First-principles data

Crystal & Space group & System & Method & Remark & Result \\
\hline
β-Ga2O3 & C2/m & S on O's site next to a vacancy of Ga, on the Ga site with 4 O neighbours at a mean 1.84 Å and the O site with 3 Ga neighbours at a mean 1.87 Å, net spin 0 μB at charge +3 and 1 μB at charge +2 & hybrid DFT (HSE06) & it has rearranged away from the named sites; the same atoms are lower as another defect; one charge is never the lowest (negative U); one vibration describes it poorly; from an extrapolated curve; such barriers missed their lab check, and real ones can be far lower & classical capture barrier from the configuration-coordinate curves (electron capture at charge +3) 0.10 eV; Marcus capture barrier (electron capture at charge +3) 0.10 eV \\
monoclinic HfO2 & P2_1/c, no. 14 & silicon–tungsten defect pair (Si_Hf–W_Hf), total magnetic moment 0 μB for q = +2 and 1 μB for q = +1 & DD-r2SCAN & the host also self-traps holes; such barriers missed their lab check, and real ones can be far lower & classical capture barrier from the configuration-coordinate curves (hole capture at charge +1) 1.92 eV; Marcus capture barrier (hole capture at charge +1) 1.69 eV \\